compound & system & method & remark & top of the slab's occupied states referenced to vacuum before the step [eV] & position of the initial slab's lowest empty electronic state relative to E_vac [eV] & post-reaction HOMO level of the slab relative to E_vac (any gaseous by-product removed) [eV] \\
\hline
Si(111) with all top-layer Si atoms singly H-terminated & reaction Si-H* + InMe3 → Si-InMe2* + CH4 (ligand exchange on a hydrogen-ended surface), lateral cell size 1.15 nm² & r2SCAN+rVV10 & its k-points omit Γ, so the gap may be too wide & -5.05 & -3.62 & -4.82 \\